Simulation summary

At the r²SCAN level, a Zn atom (with a share of the trapped electrons; neighbours O at 1.93, 2.02 and 2.24 Å; nearest metal Zn at 2.42 Å; 3.48 Å from the defect) at interstitial H (charge -1; as a hydroxyl; nearest metals In at 2.7 Å, In at 2.8 Å, Ga at 3.2 Å, In at 3.5 Å and Zn at 3.5 Å) in amorphous InGaZnO4 (cooled at 270 K/ps) (remark: a learned potential made the glass; it may ionize in a larger cell; metals trap two of the electrons, and in HSE06 such forms are almost never as stable as charge +1) shows an increase in s-electron count within the atomic sphere relative to the same atom without the defect of 0.09.